Ba₂SrWO₆ (space group #12) by r²SCAN => one-third of the trace of the high-frequency dielectric tensor 4.103, long-wavelength index of refraction (isotropic average) 2.026
In₂Ga₂AlSb₅ (space group #44) by HSE => computed lowest direct band-gap energy E_dir 0.738 eV, directionally averaged hole effective mass (harmonic mean) 0.100 mₑ
Ca₂PbSb₂ (space group #71) by GGA-PBEsol => average volume per atom 29 Å^3/atom
TiMoCo₆ (space group #123) by BLYP => DOS within ~0.2 eV of EF 0.921 states/eV per atom
CaY₂F₈ (space group #12) by B3LYP => bulk modulus B 59 GPa
BaAgAuS₂ (space group #67) by r²SCAN => E_f -1.1 eV/atom
YCoZnAl2 (space group I4mm) by HSE12s => computed band gap Eg 0.0 eV
YInSe₃ (space group #160) by HSE06+D3(BJ) => electron band mass 0.20 mₑ
Ga4NP2As (space group Amm2) by v2-sregTM => computed band gap Eg 0.0 eV
Cd2Hg4TeS3Se2 (space group P1) by r²SCAN => ρ 6.859 g/cm3, mean NN distance 2.595 Å, lattice parameter a 7.060 Å, lattice parameter b 7.469 Å, c lattice constant 7.469 Å, avg. distance from S to its 4 NNs 2.575 Å
Mg₂NbIn (space group #123) by r²SCAN => average volume per atom 20 Å^3/atom
In₂AsSb (space group #166) by r²SCAN => DOS within ~0.2 eV of EF 0.511 states/eV per atom, average electron speed at the Fermi level 7.909 10⁵ m/s, Voigt–Reuss–Hill shear modulus 25.00 GPa, E_Hill 66.18 GPa, elastic stiffness c11 95.02 GPa, elastic stiffness c12 45.00 GPa